## hydroxylated monoclinic HfO2(-111), with 2.3 terminal OH and 2.3 bridging OH per nm², Hf atom (in C8H13HfO; bonded to O and 6 C, and to 2 O of the surface) of the adsorbed product of the step O-H* + Hf(MeCp)2Me(OMe) → O-Hf(MeCp)Me(OMe)* + MeCpH, coverage 0.76 per nm²
HSE06 ΔSCF on r2SCAN+rVV10 geometries results
remark: its lab check passed, but had no case like this; its calibration, in a metal, may not carry over; the product may have lower forms; less sure for a transition metal in a compound
Hf 4f7/2 core-level binding energy (CLBE, from the surface's pre-adsorption vacuum level, aligned to one measured peak): 20.94 eV